Simulation summary

According to HSE06 hybrid DFT, the Mg-Ti pair (Mg_Hf–Ti_Hf) in ferroelectric orthorhombic hafnium oxide (charge -1, spin 1/2, about C1 symmetry, nucleus: Hf with 7 O at 2.02 to 2.25 Å, 2.25 Å from the atom with the most spin) (remark: this charge is never the stable one; the electron may be partly the host's own; the isotropic part lacks core polarization) has a principal ¹⁷⁷Hf hyperfine value (smallest in size) of -14.9 MHz, a principal ¹⁷⁷Hf hyperfine value (middle in size) of -15.7 MHz and a principal ¹⁷⁷Hf hyperfine value (largest in size) of -16.1 MHz.